1. rhombohedral CdMnO2 (R-3m): PBEsol net magnetic moment 1.24 μB/atom
2. trigonal ordered MoSe1.5Te0.5 (P3m1), under biaxial strain of +0.75% in the (0001) plane: PBE+D3(BJ) (remark: without LO-TO splitting) highest zone-center phonon frequency 340 cm-1